{"formula": "dipotassium diselenide", "sg": "P-62m, hexagonal", "case": "Cs_{K} defect (site 1 of 2), 1 out of 18", "xc": "MACE-MPA-0+D3(BJ) (machine-learned potential)", "substitution energy [eV]": 0.2}
{"formula": "Si4C3Ge", "sg": "Pmn21, orthorhombic", "case": "As_{C} defect (site 1 of 3), 1 out of 12", "xc": "PET-OMAD-S (machine-learned potential)", "substitution energy [eV]": 2.3}
{"formula": "Zn5Hg2CdS8", "sg": "P3m1, trigonal", "case": "Sb_{S} defect (site 5 of 8), 1 out of 24", "xc": "rVV10", "remark": "doubtful: it includes the strain energy of another functional's geometry", "substitution energy [eV]": 2.8}
{"formula": "In3Pd2Sc3", "sg": "P-62m, hexagonal", "case": "Al_{In} defect, 1 out of 9", "xc": "PBEsol", "substitution energy [eV]": 0.1}
{"formula": "RhCaSi", "sg": "P4/nmm, tetragonal", "case": "In_{Si} defect, 1 out of 8", "xc": "optB86b-vdW", "remark": "doubtful: it includes the strain energy of another functional's geometry", "substitution energy [eV]": 1.0}
{"formula": "D019 trititanium aluminide", "case": "Ir_{Ti} defect, 1 out of 18", "xc": "PBEsol", "substitution energy [eV]": -0.9}
{"formula": "In4Ga3As7", "sg": "Cm", "case": "Pb substituting for In (site 3 of 4), 1 in 12", "xc": "LDA", "remark": "doubtful: it includes the strain energy of another functional's geometry", "substitution energy [eV]": 1.1}
{"formula": "La5InAl4", "sg": "P4/mmm", "case": "Pb substituting for Al (site 2 of 2), 1 in 16", "xc": "vdW-DF-cx", "remark": "doubtful: it includes the strain energy of another functional's geometry", "substitution energy [eV]": -0.3}
{"formula": "Pd3Ca2Si", "sg": "R-3m, rhombohedral", "case": "As_{Si} defect, 1 out of 4", "xc": "PBEsol", "substitution energy [eV]": 0.0}
{"formula": "Sr2AgGa3Al4", "sg": "P-4m2", "case": "Cd substituting for Ag, 1 in 4", "xc": "TM", "remark": "doubtful: it includes the strain energy of another functional's geometry", "substitution energy [eV]": 0.2}
{"formula": "ilmenite-type zinc metatitanate", "case": "Se_{Ti} defect, 1 out of 8", "xc": "BEEF-vdW", "remark": "doubtful: it includes the strain energy of another functional's geometry", "substitution energy [eV]": 8.1}
{"formula": "chalcopyrite zinc tin arsenide", "case": "Mn_{Zn} defect, 1 out of 8", "xc": "WC", "remark": "doubtful: it includes the strain energy of another functional's geometry", "substitution energy [eV]": 0.8}
{"formula": "TaNbCu3Al3", "sg": "P4mm", "case": "Co substituting for Cu (next to 2 Al, 6 Cu, 2 Nb and 2 Ta), 1 in 12", "xc": "PET-OMat-S (machine-learned potential)", "substitution energy [eV]": -0.3}
{"formula": "In2S2Se", "sg": "C2/c", "case": "Pb substituting for In, 1 in 12", "xc": "r²SCAN", "substitution energy [eV]": 1.4}
{"formula": "WCl3Br", "sg": "C2/m", "case": "Te substituting for Br, 1 in 6", "xc": "PET-OMat-S+D3(BJ) (machine-learned potential)", "substitution energy [eV]": 1.7}
{"formula": "GeBiTe3", "sg": "P-31m, trigonal", "case": "Se_{Te} defect, 1 out of 18", "xc": "vdW-DF-cx", "remark": "doubtful: it includes the strain energy of another functional's geometry", "substitution energy [eV]": -0.3}
{"formula": "FeB-type titanium monosilicide", "case": "Sb_{Ti} defect, 1 out of 16", "xc": "HSE06", "substitution energy [eV]": 5.4}
{"formula": "V2Cl3Br3", "sg": "P-62m, hexagonal", "case": "Cd_{V} defect, 1 out of 6", "xc": "BEEF-vdW", "remark": "doubtful: it includes the strain energy of another functional's geometry", "substitution energy [eV]": 1.4}
{"formula": "Cu5AuPt2", "sg": "I4/mmm, tetragonal", "case": "Pd_{Cu} defect (next to 8 Cu and 4 Pt), 1 out of 20", "xc": "SevenNet-l3i5 (machine-learned potential)", "substitution energy [eV]": -0.1}
{"formula": "Al3InP2Sb2", "sg": "Cmm2, orthorhombic", "case": "Ge_{Sb} defect, 1 out of 8", "xc": "r2SCAN+SOC", "remark": "doubtful: it includes the strain energy of another functional's geometry", "substitution energy [eV]": 0.9}
{"formula": "Pd9Y2La", "sg": "P4/mmm, tetragonal", "case": "Ni_{Pd} defect (site 2 of 4), 1 out of 18", "xc": "r2SCAN+rVV10", "substitution energy [eV]": 1.2}
{"formula": "delta-Ni2Al3", "case": "Hg_{Al} defect (11-fold site), 1 out of 18", "xc": "LDA", "remark": "doubtful: it includes the strain energy of another functional's geometry", "substitution energy [eV]": 1.4}
{"formula": "stannite-type CdCu2GeTe4", "case": "Sc_{Cd} defect, 1 out of 4", "xc": "PBEsol", "substitution energy [eV]": -1.0}
{"formula": "CuPdCa2P2", "sg": "P-6m2, hexagonal", "case": "Zr_{Ca} defect, 1 out of 18", "xc": "r2SCAN+SOC", "remark": "doubtful: it includes the strain energy of another functional's geometry", "substitution energy [eV]": 0.2}
{"formula": "SnCuLa3S7", "sg": "P63, hexagonal", "case": "Ag_{Cu} defect, 1 out of 4", "xc": "optB88-vdW", "remark": "doubtful: it includes the strain energy of another functional's geometry", "substitution energy [eV]": 0.4}
{"formula": "SrNi2Zn3", "sg": "P6/mmm", "case": "Pd substituting for Ni, 1 in 12", "xc": "LDA", "remark": "doubtful: it includes the strain energy of another functional's geometry", "substitution energy [eV]": -0.8}
{"formula": "LN-type zinc metastannate", "case": "Nb_{Zn} defect, 1 out of 8", "xc": "LDA", "remark": "doubtful: it includes the strain energy of another functional's geometry", "substitution energy [eV]": 0.6}
{"formula": "Sr2SnO2S2", "sg": "C2/m", "case": "Br substituting for S, 1 in 8", "xc": "PBEsol", "substitution energy [eV]": 0.6}
{"formula": "Ti3La4O12", "sg": "R-3, rhombohedral", "case": "P_{O} defect (4-fold site), 1 out of 24", "xc": "r²SCAN", "substitution energy [eV]": 6.8}
{"formula": "orthorhombic magnesium germanium nitride", "sg": "Pna21, orthorhombic", "case": "P_{N} defect (site 2 of 2), 1 out of 16", "xc": "PBEsol", "substitution energy [eV]": 2.1}
{"formula": "wurtzite indium phosphide", "sg": "P63mc, hexagonal", "case": "Hg_{In} defect, 1 out of 24", "xc": "PET-OMAD-S (machine-learned potential)", "substitution energy [eV]": 1.0}
{"formula": "Al3Zr2Hf2", "sg": "P6/mmm, hexagonal", "case": "Ti_{Zr} defect, 1 out of 12", "xc": "PBEsol", "substitution energy [eV]": 0.5}